Calculated properties

DFT (r2SCAN) gives an In atom (bonded to 5 O; to 6 O without the defect; 2.33 Å from the defect) at an O vacancy (charge +2; the missing O was bonded to 1 In, 2 Ga and 1 Zn; nearest metals In at 2.3 Å, Zn at 2.3 Å, Ga at 2.4 Å, Ga at 2.7 Å and Ga at 2.9 Å) in a-InGaZnO4 (remark: not checked against measurements; a learned potential made the glass; includes a lasting rearrangement of the glass; without the cell's charged background, about 0.2 eV higher per unit of positive charge; with the core hole its sign may differ) an initial-state In 1s binding energy relative to the average for indium in the defect-free film of 0.29 eV and an initial-state ΔBE(In 1s) vs. the same atom without the defect of 0.31 eV.